crystal; symmetry; case; functional; interatomic distance d_B–O from the defect B, averaged over 3 adjacent O atoms [angstrom]; interatomic distance d_Li–O from the defect Li, averaged over 2 adjacent O atoms [angstrom]
MgO; No. 225; complex formed by a boron-on-magnesium substitution and a lithium-on-magnesium substitution, q = 0, point group Cs; PBEsol at r2SCAN's lattice; 1.412; 1.992